First-principles data

We ran LAK on r2SCAN+rVV10 geometries on γ-InSe (R3m) with Cd on 2% of the In sites (3.4×10²⁰ cm⁻³) (bulk layered crystal, periodic array of neutral dopants, site beside 3 Se and 1 In (in its layer's upper half, along z), at the undoped r2SCAN+rVV10 lattice, site symmetry 3m, no spin-orbit coupling) (remark: not checked against measurements; another form is close in energy, and other methods may prefer it) and found that its hole–dopant scattering potential (rms matrix element × cell volume) for states 0.62 Å⁻¹ apart and 0.27 eV from the band edge is 110 eV Å³.

When an O atom (bonded to 3 Ga; 3.68 Å from the defect) at an O vacancy (charge +2; the missing O was bonded to 3 Ga; nearest metals Ga at 1.4 Å, Ga at 2.0 Å, Ga at 2.3 Å, Ga at 2.7 Å and Ga at 3.3 Å) in amorphous Ga2O3 is calculated with DFT (r2SCAN) (remark: such values missed their lab check; a learned potential made the glass), the nuclear quadrupole coupling constant C_Q of ¹⁷O is 5.58 MHz and the quadrupolar asymmetry parameter η_Q is 0.22.

We ran LAK on r2SCAN geometries on an O atom (bonded to 1 Ga and 2 Zn; 3.50 Å from the defect) at an O vacancy (charge 0; the missing O was bonded to 1 Ga and 3 Zn; nearest metals Zn at 1.7 Å, Zn at 1.8 Å, Zn at 1.9 Å, Ga at 3.0 Å and Zn at 3.2 Å) in amorphous Ga-Zn oxide (Ga:Zn = 1:2) (remark: such values missed their lab check; a learned potential made the glass; includes a lasting rearrangement of the glass; the sign means little, as η is near 1) and found that its nuclear quadrupole coupling constant C_Q of ¹⁷O is -3.37 MHz.

When the band of the antisymmetric Hf-O stretch of OH bonded to Hf (mixed with the bend of OH bonded to Hf; the higher in wavenumber of 2 such; one mode per cell) at the reacting site before the step O-H* + O-Hf(OH)3* → (O)2Hf(OH)2* + H2O (earlier: HfCl4 binds at O-H and loses Cl as HCl, then H2O replaces the grafted group's Cl with OH, releasing HCl (three times)) on hydroxylated α-Al2O3(0001), with 15.3 bridging OH per nm² (1.4 nm² cell) is calculated with r2SCAN+rVV10, the mean bond length ⟨r⟩ of the stretching bonds is 1.995 angstrom, the longitudinal interatomic force constant (Cartesian IFC) of the bond is 15.8 eV/Å² and the proportion of the band due to the named motion is 41 %.

When a pair made of a substitutional In impurity at the Hf site and a substitutional F impurity at the O site in monoclinic HfO2 [P21/c] (charge +1, spin 1/2, on the O site with 3 Hf at a mean 2.08 Å, about C1 symmetry, nucleus: Hf with 7 O at 2.04 to 2.26 Å, 2.26 Å from the atom with the most spin) is calculated with PBEsol on HSE06 geometries, the Voronoi spin population of the atom is -0.009 electrons.

When the reaction Ni(CH3COO)* + CH3COOH(g) → Ni(CH3COO)2* + 0.5 H2(g) at the added Ni atom (originally bonded to 3 Ni) on Ni(111) with an adatom (1.30 nm² cell) is calculated with r2SCAN+rVV10 (remark: not checked against measurements), the reaction energy of the ligand's uptake is -1.45 eV.

We ran B3LYP-D4/C-PCM with no outer waters on aqueous-phase [Co(C4H5NO4)(H2O)3] (octahedral, quartet, ligand bound by 1 amine N and 2 carboxyl O; ligand, in any protonation state: L-aspartate) and found that its O-H bond distance (most positive H) is 0.971 angstrom, its zero-point energy (ZPE) is 456.8 kJ/mol and its number of atoms coordinated to Co is 6.

When a substitutional Sc impurity at the C site in 4H-SiC [P63mc] (4H polytype, hexagonal (h) C site, charge +3, 2 unpaired electrons, Sc relaxed off the site, like an interstitial beside a vacancy, no free-carrier scattering, 1e20 defects/cm³, averaged over directions) is calculated with PBEsol (partly with r2SCAN force constants) + T-matrix and Boltzmann transport (remark: the same calculation in r2SCAN missed its lab check on dopants that give free carriers; the defect's scattering is probably a little low; leaves out scattering by the defect's spin or reorientation; from a small supercell, whose images affect the defect strongly), the lattice thermal conductivity reduction at room temperature is 69 % and the extra thermal resistivity at room temperature is 5.3 m K/kW.

When Mo diffusion along the coincidence interface of Ru(0001) with O-terminated α-quartz SiO2(0001) (matched at 13:4 surface cells, rotated by 13.9°, SiO2 strained by -0.9% and -0.9%) is calculated with DFT (r2SCAN) (remark: this method missed its lab check; an idealized interface), the substitutional Mo energy relative to the most stable Mo site there is 0.00 eV and the energy difference between the substitutional Mo–vacancy pair on Ru sites and the most stable state of Mo there is 0.54 eV.

When a Ta interstitial in stibnite Sb2S3 [Pnma] (in the growth that favours it most, with chemical potentials relative to the elements of -2.56 eV for Ta) is calculated with r2SCAN+rVV10 with HSE06 band edges (remark: a lower state may be missing; not checked against measurements), the formation energy in the +4 charge state with the Fermi level at the valence band maximum is -1.46 eV, the formation energy in the +3 charge state with the Fermi level at the valence band maximum is -0.52 eV, the formation energy in the +2 charge state with the Fermi level at the valence band maximum is 0.69 eV, the formation energy in the +1 charge state with the Fermi level at the valence band maximum is 1.68 eV, the formation energy in the 0 charge state with the Fermi level at the valence band maximum is 3.04 eV and the formation energy in the -1 charge state with the Fermi level at the valence band maximum is 4.30 eV.

We ran hybrid DFT (HSE06) on a pair made of a substitutional Sc impurity at the Al site and a substitutional O impurity at the N site in w-AlN (charge 0, spin 1/2, about C1 symmetry, nucleus: Al with 3 N at 1.89 to 1.92 Å and 1 O at 1.96 Å, 2.94 Å from the atom with the most spin) (remark: the isotropic part lacks core polarization) and found that its ²⁷Al isotropic hyperfine coupling constant is 108 MHz and its ²⁷Al dipolar hyperfine coupling b (A_∥ = a_iso + 2b) is 15.1 MHz.

We ran DFT (r2SCAN) on an interstitial Ta impurity in hydrogenated silicon nitride dielectric (amorphous SiN:H, [H] = 20 at.%) (charge +4, Fermi level at mid-gap, mean over cells' lowest sites) (remark: not checked against measurements; the glass is a bond-switching model; the guest binds to a flaw of the glass in some cells) and found that its E_sol vs. bulk Ta is 6.55 eV and its solution energy relative to an isolated Ta atom is -1.37 eV.